Calculated properties

According to r2SCAN+rVV10 with HSE06 band edges, Pm-3m HfIr3(111) on R-3m NaScO2(0001) (remark: this method failed a lab check: a barrier's change between two metals on one substrate) has a Schottky barrier Φ_n of 4.98 eV and a Schottky barrier Φ_p of 0.805 eV.
According to r2SCAN+rVV10 with HSE06 band edges, Ru(0001) on SrO(001) (rock salt structure) has a Schottky barrier Φ_n of 3.00 eV.
According to r2SCAN+rVV10 with HSE06 band edges, Fm-3m NbN(100) on F-43m ErNiSb(100) (remark: this method failed a lab check: a barrier's change between two metals on one substrate; 4f levels left out) has a Schottky barrier Φ_n of 0.0738 eV and a Schottky barrier Φ_p of 0.323 eV.
According to r2SCAN+rVV10 with HSE06 band edges, a TiAl3(001) contact to K2PtCl6(110) (remark: this method failed a lab check: a barrier's change between two metals on one substrate) has a Schottky barrier Φ_n of 0.312 eV and a Schottky barrier Φ_p of 2.61 eV.
According to r2SCAN+rVV10 with HSE06 band edges, a Co2Si(100) contact to InTaO4(010) (remark: this method failed a lab check: a barrier's change between two metals on one substrate) has a Schottky barrier Φ_n of 1.69 eV and a Schottky barrier Φ_p of 3.67 eV.
According to r2SCAN+rVV10 with HSE06 band edges, an Ir(100) contact to CdP2(100) (remark: this method failed a lab check: a barrier's change between two metals on one substrate) has a Schottky barrier Φ_n of 1.09 eV and a Schottky barrier Φ_p of 1.03 eV.
At the r2SCAN+rVV10 with HSE06 band edges level, P63/mmc Nd(0001) on P21/c ZrO2(110) (remark: this method failed a lab check: a barrier's change between two metals on one substrate; 4f levels left out) shows a Schottky barrier Φ_n of 0.620 eV and a Schottky barrier Φ_p of 4.58 eV.
According to r2SCAN+rVV10 with HSE06 band edges, a Pt2Si(101) contact to Ge(111) (remark: this method failed a lab check: a barrier's change between two metals on one substrate) has a Schottky barrier Φ_n of 0.870 eV and a Schottky barrier Φ_p of -0.199 eV.
At the r2SCAN+rVV10 with HSE06 band edges level, an Ag(110) contact to Ge2As2Te5(0001) (remark: this method failed a lab check: a barrier's change between two metals on one substrate) shows a Schottky barrier Φ_n of -0.0616 eV and a Schottky barrier Φ_p of 0.513 eV.
At the r2SCAN with HSE06 band edges level, the Si(111)–NiSi2 interface shows a Schottky barrier Φ_n of 0.608 eV and a Schottky barrier Φ_p of 0.511 eV. Experiment gives NiSi2 on Si a Schottky barrier for electrons of 0.65 eV (film, (100) face, n-type, epitaxial interface faceted on {111} planes) and a Schottky barrier for holes of 0.47 eV (single crystal, film, (111) face, p-type, type A epitaxial NiSi2, flat-band value, I-V).
At the r2SCAN+rVV10 with HSE06 band edges level, an YZn(110) contact to AlAs(110) (remark: this method failed a lab check: a barrier's change between two metals on one substrate) shows a Schottky barrier Φ_n of 0.542 eV and a Schottky barrier Φ_p of 1.44 eV.
At the r2SCAN with HSE06 band edges level, the SiGe(110)–LuSi interface shows a Schottky barrier Φ_n of 0.693 eV and a Schottky barrier Φ_p of 0.341 eV.
According to r2SCAN+rVV10 with HSE06 band edges, a Cr(100) contact to RuSi(100) (remark: this method failed a lab check: a barrier's change between two metals on one substrate) has a Schottky barrier Φ_n of 0.445 eV and a Schottky barrier Φ_p of 0.252 eV.
At the r2SCAN with HSE06 band edges level, the Cd2SeTe(001)–K interface (remark: this method failed a lab check: a barrier's change between two contacts on one III–V crystal; this method failed a lab check: a barrier's change between two nitrides or other such compounds on Si or Ge) shows a Schottky barrier Φ_n of -0.419 eV and a Schottky barrier Φ_p of 1.52 eV.
According to r2SCAN with HSE06 band edges, Pd2Ge on InGaAs2(001) (remark: this method failed a lab check: a barrier's change between two contacts on one III–V crystal; this method failed a lab check: a barrier's change between two nitrides or other such compounds on Si or Ge) has a Schottky barrier Φ_n of -0.0229 eV and a Schottky barrier Φ_p of 0.542 eV.
According to r2SCAN+rVV10 with HSE06 band edges, the Cu(111)/CaMoO4(001) (scheelite type) interface has a Schottky barrier Φ_n of 0.619 eV.
According to r2SCAN+rVV10 with HSE06 band edges, a TiRu(110) contact to AlP(110) (remark: this method failed a lab check: a barrier's change between two metals on one substrate) has a Schottky barrier Φ_n of 0.562 eV and a Schottky barrier Φ_p of 1.70 eV.
According to r2SCAN+rVV10 with HSE06 band edges, a ScGe2(010) contact to Sr3Ti2O7(001), coincidence cell 2 (remark: this method failed a lab check: a barrier's change between two metals on one substrate) has a Schottky barrier Φ_n of -0.0323 eV and a Schottky barrier Φ_p of 3.48 eV.
According to r2SCAN+rVV10 with HSE06 band edges, Mo(110) on In2O3(110) (bixbyite structure) has a Schottky barrier Φ_n of -0.493 eV.
At the r2SCAN+rVV10 with HSE06 band edges level, a PtGe2(010) contact to MgO(100) (remark: this method failed a lab check: a barrier's change between two metals on one substrate) shows a Schottky barrier Φ_n of 2.61 eV and a Schottky barrier Φ_p of 4.08 eV.
According to r2SCAN+rVV10 with HSE06 band edges, a SrTl(110) contact to BaMg2As2(0001) (remark: this method failed a lab check: a barrier's change between two metals on one substrate) has a Schottky barrier Φ_n of 0.457 eV and a Schottky barrier Φ_p of 1.12 eV.
At the r2SCAN+rVV10 with HSE06 band edges level, the Sb(0001)/Li-terminated LiAlO2(101) (γ-LiAlO2 type) interface shows a Schottky barrier Φ_n of 3.73 eV.
According to r2SCAN+rVV10 with HSE06 band edges, a V(110) contact to NbRuSb(110) (remark: this method failed a lab check: a barrier's change between two metals on one substrate) has a Schottky barrier Φ_n of 0.404 eV and a Schottky barrier Φ_p of 0.589 eV.
According to r2SCAN+rVV10 with HSE06 band edges, a TiAl(110) contact to SrP(10-10) (remark: this method failed a lab check: a barrier's change between two metals on one substrate) has a Schottky barrier Φ_n of 0.139 eV and a Schottky barrier Φ_p of 0.996 eV.